Simulation summary

alpha-cristobalite SiO$_{2}$ (101) surface, single silanol coverage 4.9 /nm², reaction O-H* + Co(MeCp)2 → O-Co(MeCp)* + MeCpH (first ligand exchange), surface cell area 1.63 nm² by HSE06-D3(BJ)//r²SCAN+rVV10 with a ωB97M-V cluster correction (remark: not checked against measurements) -> adsorption energy before reaction (negative if bound) -0.91 eV, reaction energy (from the separated reactants to the adsorbed products, before desorption) 0.46 eV